Simulation summary

Compound  Case  Functional  Remark  Result
polar orthorhombic (Pca21) ZrO$_{2}$ with Ca on 3.12% of the cation sites and compensating vacancies on 1.56% of the O sites  ε = +1% (biaxial), (001) film, Zr$_{31}$CaO$_{63}$ SQS supercell, uniform P reversal, spacer and polar layers trading places  HSE06 on r2SCAN+rVV10 geometries  -  calculated bandgap energy (at the transition state) 5.30 eV
RuAl(110) (clean surface)  surface Al atom (bonded to 6 Ru and 2 Al, and to Hf of the adsorbate; 0.3 Å below the adsorbate-free surface's top heavy atom) beside intact adsorbed HfCl4, 1.00 nm⁻² coverage  PBEsol ΔSCF on r2SCAN+rVV10 geometries  its lab check passed, but had no case like this; its calibration, in a metal, may not carry over; at best metastable, as a reacted form is lower  Al 2p3/2 binding energy (referenced to the Fermi level, calibrated to one measured line) 71.26 eV